{"compound": "FeHfTaO6", "space_group": "P42nm", "method": "r2SCAN+U", "E_f [eV atom⁻¹]": -3.00}
{"compound": "Sr2PdIn3", "space_group": "Cm", "method": "DFT (r2SCAN)", "E_f [eV atom⁻¹]": -0.65}
{"compound": "FrTl2IF2", "space_group": "P21/m", "method": "r2SCAN+rVV10", "E_f [eV atom⁻¹]": -1.81}
{"compound": "Y2Sn", "space_group": "Pnma", "method": "DFT (r2SCAN)", "E_f [eV atom⁻¹]": -0.70}
{"compound": "Eu2PtN2", "space_group": "I4/mmm", "method": "DFT (r2SCAN)", "E_f [eV atom⁻¹]": -1.08}
{"compound": "Y2Ir4InSn3", "space_group": "P-4m2", "method": "DFT (r2SCAN)", "E_f [eV atom⁻¹]": -0.56}
{"compound": "Ti2Co3Al", "space_group": "Cmmm", "method": "DFT (r2SCAN)", "E_f [eV atom⁻¹]": -0.49}
{"compound": "Pd5Ge", "space_group": "C2/m", "method": "DFT (r2SCAN)", "E_f [eV atom⁻¹]": -0.31}